DFT results

compound & space group & theory & formation energy from the elements [eV per atom] \\
\hline
Y4Sb3Se & Pmm2 & r2SCAN meta-GGA & -1.50 \\